First-principles data

Crystal	Symmetry	System	Functional	Result
(210)-oriented AlPt2Li surface	Fm-3m, no. 225	-	PBE	surface energy γ 1.56 J/m^2
Ni6Th3H	R32, no. 155	-	r2SCAN	calculated density 10.57 g/cm3; cohesive energy per atom 5.16 eV per atom; density of states at the Fermi energy 0.904 per eV per atom
(001)-oriented PbGeS2 surface	P-1, no. 2	-	r2SCAN+rVV10	IP 4.50 eV
CaCu2	Imma	-	PBE	volume 18.8 Å3/atom
TiCu2F6	P-31m, no. 162	-	r2SCAN+rVV10	net spin moment 0.00 μ_B/atom
(001)-oriented ordered Mg1.5Hg0.5Pd surface	P4/mmm, no. 123	another cut	r2SCAN	surface energy γ 0.85 J/m^2
copper zinc silicon sulfide	Pnma, no. 62	P_S center	the study of a defect (r2SCAN, against HSE06's band edges, with one trapped carrier's self-interaction removed)	defect formation energy for a midgap Fermi level, minimized over the allowed atomic chemical potentials 0.44 eV
(120)-oriented ScYS3 surface	Pnma, no. 62	-	r2SCAN+rVV10	surface energy γ 1.01 J/m^2
Ni24Si8C	P4/mmm, no. 123	no spin	r2SCAN	calculated density 8.01 g/cm3; cohesive energy per atom 5.08 eV per atom; density of states at the Fermi energy 0.47 per eV per atom
HCC–Si–S–Si–Cl dimers at −1% strain	-	-	PBE	destabilisation due to strain and steric congestion 1.33 eV per dimer; ionization potential 4.50 eV
TlBiOF2	P4/nmm	-	vdW-DF-cx	volume 18.0 Å3/atom
Cd-MOF-74 with Mg substituted at 3 of the six metal sites and F on the linker rings	-	-	the DFT code (rVV10)	binding energy of PH3 83.7 kJ/mol; calculated density 1.28 g/cm3; diameter of the largest included sphere (Di) 11.8 Å; Df 10 Å